Computed values

r²SCAN+rVV10 gives CF2 on bare beta-Ga2O3(010) (intact molecule, surface coverage 0.73 nm^-2) (remark: the surface is metastable, as it has a lower form; at best metastable, as a reacted form is lower in r2SCAN+rVV10; a bond of the surface opens) a d_min(C_ads-Ga_surf) of 2.03 Å, a d_min(C_ads-O_surf) of 1.37 Å and a largest change in d(C–F) from the free to the adsorbed molecule of 0.073 Å.